Q: What does transition-state theory on rev-vdW-DF2//r2SCAN+rVV10 give for the reaction O-H* + Ru(EtCp)2 → O-Ru(EtCp)* + EtCpH (Ru(EtCp)2 = bis(ethylcyclopentadienyl)ruthenium) at a full inhibitor layer of tris(dimethylamino)(methyl)silane (bound by SiMe(NMe2)3 + H* → SiC5H15N2* + C2H7N; 1.4 per nm²) on amorphous SiO2 with 4.1 OH/nm² (1.45 nm² surface unit cell, gas-phase pressure of 10 Pa) (remark: not checked against measurements; one patch of a glass that a learned potential made; the product can fall back, so it assumes a further step that takes 1 s; the slab has a lower form; with estimated vibrations)?
A: The log10(r_net / s⁻¹) per site at 150 °C, competing reactions neglected is -25.2, the log10(r_net / s⁻¹) per site at 250 °C, competing reactions neglected is -20.6 and the log10(r_net / s⁻¹) per site at 350 °C, competing reactions neglected is -17.7.

Task: estimate the transition-state theory on r2SCAN+rVV10 result for the reaction [C4H9S]* + MoCl5 → Cl* + [C4H9S]MoCl4 at a full inhibitor layer of butanethiol (bound by BuSH → C4H9S* + H*; 5.1 per nm²), less one molecule per cell, on clean TiSi2(001) with the C54 structure (1.57 nm² surface unit cell, gas-phase pressure of 10 Pa) (remark: not checked against measurements; no saddle was found; the products lie above the transition state; the slab has a lower form; with estimated vibrations).
Answer: log10(r_net / s⁻¹) per site at 250 °C, competing reactions neglected -2.6, log10(r_net / s⁻¹) per site at 400 °C, competing reactions neglected 2.3 and log10(r_net / s⁻¹) per site at 550 °C, competing reactions neglected 4.0

Q: What does transition-state theory on r2SCAN+rVV10 give for the reaction GeCl4 → GeCl3* + Cl* (opening one of the surface's Si-Si bonds) on H/Si(100)-(2×1) at one H per dimer atom (1.18 nm² surface unit cell, gas-phase pressure of 10 Pa) (remark: this method missed its lab check on sticking probabilities; from a constrained structure, not a true saddle; with estimated vibrations)?
A: The log10(r_net / s⁻¹) per site at 150 °C, competing reactions neglected is -16.2, the log10(r_net / s⁻¹) per site at 250 °C, competing reactions neglected is -13.0, the log10(r_net / s⁻¹) per site at 350 °C, competing reactions neglected is -10.8 and the log10(r_net / s⁻¹) per site at 450 °C, competing reactions neglected is -9.2.

Task: estimate the transition-state theory on r2SCAN+rVV10 result for the reaction [C5H7O2]* + Hf(NMe2)4 → NMe2* + [C5H7O2]Hf(NMe2)3* (Hf(NMe2)4 = tetrakis(dimethylamido)hafnium) at a full inhibitor layer of acetylacetone (enol) (bound by Hacac → C5H7O2* + ½ H2; 2.7 per nm²) on bare Co(0001) (1.47 nm² cell, gas at 10 Pa) (remark: not checked against measurements; a higher saddle may lie on the way; an unconfirmed saddle; other bonds change too; the product can fall back, so it assumes a further step that takes 1 s; with estimated vibrations).
Answer: log10(r_net / s⁻¹) per site at 150 °C, competing reactions neglected -31.8, log10(r_net / s⁻¹) per site at 250 °C, competing reactions neglected -26.9 and log10(r_net / s⁻¹) per site at 350 °C, competing reactions neglected -25.1

Task: estimate the transition-state theory on ωB97M-V//r2SCAN+rVV10 result for the reaction [C6H5N]H* + Hf(NMe2)4 → [C6H5N]Hf(NMe2)3* + HNMe2 (Hf(NMe2)4 = tetrakis(dimethylamido)hafnium) at a full inhibitor layer of aniline (bound by aniline + OH* → C6H6N* + H2O; 4.5 per nm²), less one molecule per cell, on amorphous Al2O3 with 7.2 OH/nm² (1.11 nm² surface unit cell, gas-phase pressure of 10 Pa) (remark: not checked against measurements; one patch of a glass that a learned potential made; the slab has a lower form; with estimated vibrations).
Answer: log10(r_net / s⁻¹) per site at 150 °C, competing reactions neglected -17.4, log10(r_net / s⁻¹) per site at 250 °C, competing reactions neglected -15.3 and log10(r_net / s⁻¹) per site at 350 °C, competing reactions neglected -13.8

Task: estimate the transition-state theory on r2SCAN+rVV10 result for the reaction [C2H3O2]* + Mo(CO)6 → [C2H3O2]Mo(CO)5* + CO at a full inhibitor layer of acetic acid (bound by AcOH → C2H3O2* + ½ H2; 7.4 per nm²), less one molecule per cell, on bare W(110) (1.48 nm² cell, gas at 10 Pa) (remark: not checked against measurements; a lower path may exist; with estimated vibrations).
Answer: log10(r_net / s⁻¹) per site at 150 °C, competing reactions neglected -22.5, log10(r_net / s⁻¹) per site at 250 °C, competing reactions neglected -18.7 and log10(r_net / s⁻¹) per site at 350 °C, competing reactions neglected -16.1

Q: What does transition-state theory on rev-vdW-DF2//r2SCAN+rVV10 give for the reaction N-H* + MoCl5 → N-MoCl4* + HCl at a full inhibitor layer of trichloro(propyl)silane (bound by Si(nPr)Cl3 + H* → SiC3H7Cl2* + HCl; 2.6 per nm²), less one molecule per cell, on NH2/NH-terminated amorphous Si3N4 (4.3 NH2/nm², 4.3 NH/nm²) (1.16 nm² surface unit cell, gas-phase pressure of 10 Pa) (remark: not checked against measurements; from a constrained structure, not a true saddle; its edge-sharing tetrahedra may be unusually reactive; one patch of a glass that a learned potential made; the separated products may be too high; the slab has a lower form; with estimated vibrations)?
A: The log10(r_net / s⁻¹) per site at 250 °C, competing reactions neglected is -8.3, the log10(r_net / s⁻¹) per site at 400 °C, competing reactions neglected is -6.9 and the log10(r_net / s⁻¹) per site at 550 °C, competing reactions neglected is -6.0.

Q: What does transition-state theory on optB88-vdW//r2SCAN+rVV10 give for the reaction N-H* + RuCp2 → N-Ru(C5H5)* + CpH (RuCp2 = bis(cyclopentadienyl)ruthenium) on AlN(0001), with NH2 on three in four of the top Al atoms and NH3 on the rest (1.00 nm² cell, gas at 10 Pa) (remark: r2SCAN+rVV10 missed its lab check on sticking probabilities; the polar slab has an unscreened field)?
A: The log10(r_net / s⁻¹) per site at 150 °C, competing reactions neglected is -32.2, the log10(r_net / s⁻¹) per site at 250 °C, competing reactions neglected is -25.9, the log10(r_net / s⁻¹) per site at 350 °C, competing reactions neglected is -21.7 and the log10(r_net / s⁻¹) per site at 450 °C, competing reactions neglected is -18.6.

Task: estimate the transition-state theory on r2SCAN+rVV10 result for the reaction Ru(EtCp)(dmpd) → Ru(EtCp)* + dmpd* (Ru(EtCp)(dmpd) = (2,4-dimethylpentadienyl)(ethylcyclopentadienyl)ruthenium) at a full inhibitor layer of acetylacetone (enol) (bound by Hacac → C5H7O2* + ½ H2; 3.4 per nm²) on pristine TiN(100) (1.78 nm² surface unit cell, gas-phase pressure of 10 Pa) (remark: not checked against measurements; a surface atom is drawn up, over an unknown barrier; from a constrained structure, not a true saddle; its electronic state is in doubt; the final products' energy is unknown; with estimated vibrations).
Answer: log10(r_net / s⁻¹) per site at 150 °C, competing reactions neglected -80.2, log10(r_net / s⁻¹) per site at 250 °C, competing reactions neglected -65.2 and log10(r_net / s⁻¹) per site at 350 °C, competing reactions neglected -54.9

Q: What does transition-state theory on optB88-vdW//r2SCAN+rVV10 give for the reaction Hf(NMe2)4 → C8H23HfN4* + H* (by C-H scission; Hf(NMe2)4 = tetrakis(dimethylamido)hafnium) at a full inhibitor layer of trimethoxy(propyl)silane (bound by Si(nPr)(OMe)3 → SiC6H15O3* + ½ H2; 1.9 per nm²) on bare Ru(0001) (1.57 nm² cell, gas at 10 Pa) (remark: not checked against measurements; assumes that the H is carried off; with estimated vibrations)?
A: The log10(r_net / s⁻¹) per site at 150 °C, competing reactions neglected is -11.7, the log10(r_net / s⁻¹) per site at 250 °C, competing reactions neglected is -10.7 and the log10(r_net / s⁻¹) per site at 350 °C, competing reactions neglected is -10.1.

Task: estimate the transition-state theory on HSE06-D3(BJ)//r2SCAN+rVV10 result for the reaction Ru(tmm)(CO)3 → Ru(tmm)(CO)2* + CO (Ru(tmm)(CO)3 = tricarbonyl(trimethylenemethane)ruthenium) at a full inhibitor layer of acetylacetone (enol) (bound by Hacac + OH* → C5H7O2* + H2O; 3.1 per nm²) on amorphous Ta2O5 with 4.7 OH/nm² (1.27 nm² surface unit cell, gas-phase pressure of 10 Pa) (remark: not checked against measurements; an unconfirmed saddle; one patch of a glass that a learned potential made; the slab has a lower form; with estimated vibrations).
Answer: log10(r_net / s⁻¹) per site at 150 °C, competing reactions neglected -17.1, log10(r_net / s⁻¹) per site at 250 °C, competing reactions neglected -14.0 and log10(r_net / s⁻¹) per site at 350 °C, competing reactions neglected -11.9

Task: estimate the transition-state theory on optB88-vdW//r2SCAN+rVV10 result for the reaction [C2H3O2]* + HfCp(NMe2)3 → NMe2* + [C2H3O2]Hf(C5H5)(NMe2)2* (HfCp(NMe2)3 = (cyclopentadienyl)tris(dimethylamido)hafnium) at a full inhibitor layer of acetic acid (bound by AcOH → C2H3O2* + ½ H2; 6.7 per nm²) on clean Cu(111) surface (1.48 nm² surface unit cell, gas-phase pressure of 10 Pa) (remark: not checked against measurements; a surface atom is drawn up, over an unknown barrier; from a constrained structure, not a true saddle; the final products' energy is unknown; with estimated vibrations).
Answer: log10(r_net / s⁻¹) per site at 150 °C, competing reactions neglected -21.5, log10(r_net / s⁻¹) per site at 250 °C, competing reactions neglected -17.9 and log10(r_net / s⁻¹) per site at 350 °C, competing reactions neglected -15.4

Q: What does transition-state theory on rev-vdW-DF2//r2SCAN+rVV10 give for the reaction O-H* + HfCp(NMe2)3 → O-Hf(C5H5)(NMe2)2* + HNMe2 (HfCp(NMe2)3 = (cyclopentadienyl)tris(dimethylamido)hafnium) at a full inhibitor layer of trichloro(propyl)silane (bound by Si(nPr)Cl3 + H* → SiC3H7Cl2* + HCl; 2.5 per nm²) on amorphous HfO2 with 6.7 OH/nm² (1.19 nm² surface unit cell, gas-phase pressure of 10 Pa) (remark: not checked against measurements; a higher saddle may lie on the way; a spectator ligand has slipped on or left its metal; an unconfirmed saddle; one patch of a glass that a learned potential made; with estimated vibrations)?
A: The log10(r_net / s⁻¹) per site at 150 °C, competing reactions neglected is -32.6, the log10(r_net / s⁻¹) per site at 250 °C, competing reactions neglected is -27.7 and the log10(r_net / s⁻¹) per site at 350 °C, competing reactions neglected is -24.4.

Task: estimate the transition-state theory on optB88-vdW//r2SCAN+rVV10 result for the reaction Ta(NtBu)(NMe2)3 → Ta(NMe2)3* + NtBu* (Ta(NtBu)(NMe2)3 = (tert-butylimido)tris(dimethylamido)tantalum) on bare Mo(110) (1.12 nm² cell, gas at 10 Pa) (remark: r2SCAN+rVV10 missed its lab check on sticking probabilities; crowded by its periodic images; with estimated vibrations).
Answer: log10(r_net / s⁻¹) per site at 150 °C, competing reactions neglected 3.8, log10(r_net / s⁻¹) per site at 250 °C, competing reactions neglected 4.1, log10(r_net / s⁻¹) per site at 350 °C, competing reactions neglected 4.0 and log10(r_net / s⁻¹) per site at 450 °C, competing reactions neglected 4.0

Q: What does transition-state theory on HSE06-D3(BJ)//r2SCAN+rVV10 give for the reaction O-H* + Ti(NMe2)4 → O-Ti(NMe2)3* + HNMe2 (Ti(NMe2)4 = tetrakis(dimethylamido)titanium) at a full inhibitor layer of butanethiol (bound by BuSH + OH* → C4H9S* + H2O; 2.7 per nm²), less one molecule per cell, on amorphous TiO2 with 4.1 OH/nm² (1.46 nm² surface unit cell, gas-phase pressure of 10 Pa) (remark: not checked against measurements; one patch of a glass that a learned potential made; with estimated vibrations)?
A: The log10(r_net / s⁻¹) per site at 150 °C, competing reactions neglected is 4.2, the log10(r_net / s⁻¹) per site at 250 °C, competing reactions neglected is 4.2 and the log10(r_net / s⁻¹) per site at 350 °C, competing reactions neglected is 4.1.

Q: What does transition-state theory on ωB97M-V//r2SCAN+rVV10 give for the reaction [C4H10O3P]H* + Hf(NMe2)4 → [C4H10O3P]Hf(NMe2)3* + HNMe2 (Hf(NMe2)4 = tetrakis(dimethylamido)hafnium) at a full inhibitor layer of butylphosphonic acid (bound by BuPO3H2 + OH* → PC4H10O3* + H2O; 4.5 per nm²), less one molecule per cell, on hydroxylated m-ZrO2(-111) with 4.5 bridging OH/nm² (1.33 nm² surface unit cell, gas-phase pressure of 10 Pa) (remark: not checked against measurements; a chelated product may be lower; from a constrained structure, not a true saddle; the reference layer relaxed to a lower form; the top may be a constrained point on the way into the layer; with estimated vibrations)?
A: The log10(r_net / s⁻¹) per site at 150 °C, competing reactions neglected is 1.4, the log10(r_net / s⁻¹) per site at 250 °C, competing reactions neglected is -0.4 and the log10(r_net / s⁻¹) per site at 350 °C, competing reactions neglected is -1.7.